Simulation summary

Formula; System; Functional; Remark; Result
AlN(10-10) with NH2 on every surface Al and H on every surface N, one per atom; reaction N-H* + MoO2Cl2 → N-MoO2Cl* + HCl (first ligand exchange), surface supercell of 0.93 nm²; r2SCAN+rVV10; not checked against measurements; "pre-reaction adsorption energy, negative when bound -1.63 eV; overall reaction energy, from separated reactants to separated products -0.18 eV; E_rxn at the most stable site found (separated products vs. separated reactants) -0.46 eV; E(adsorbed products) − E(separated reactants), before desorption -1.50 eV; E_des of the gaseous product 1.32 eV"
low-cristobalite SiO2(101) with 4.9 single silanol groups per square nanometre; "reaction O-Hf(NEt2)3* + H2O → O-Hf(NEt2)2(OH)* + HNEt2 (co-reactant's ligand exchange; following O-H* + Hf(NEt2)4 → O-Hf(NEt2)3* + HNEt2; the grafted Hf is bonded to one O and one OH of the surface), surface supercell of 1.63 nm²"; RPBE//r2SCAN+rVV10; not checked against measurements; "pre-reaction adsorption energy, negative when bound -0.39 eV; overall reaction energy, from separated reactants to separated products -1.08 eV; E_rxn at the most stable site found (separated products vs. separated reactants) -1.47 eV; E(adsorbed products) − E(separated reactants), before desorption -0.48 eV; E_des of the gaseous product -0.59 eV"
Cl-covered Si(001)-2×1, strained by −3.0% in its plane; "reaction SiH4(g) + Cl* → H* + SiH3Cl(g) (exchange with a surface group; the two bonds swap partners) at a surface Si atom, surface supercell of 2.22 nm²"; rev-vdW-DF2//r2SCAN+rVV10; not checked against measurements; "pre-reaction adsorption energy, negative when bound -0.11 eV; overall reaction energy, from separated reactants to separated products -0.03 eV; E(adsorbed products) − E(separated reactants), before desorption 0.30 eV"
2×1-reconstructed clean Si(001); "reaction Si2H6(g) → Si2H5* + H* (dissociative adsorption; Si2H5 goes to the Ge atom and H to the Si atom) at neighbouring atoms of two dimers in one row (bare Si and bare Ge), surface supercell of 2.36 nm²"; HSE06-D3(BJ)//r2SCAN+rVV10; not checked against measurements; pre-reaction adsorption energy, negative when bound -0.81 eV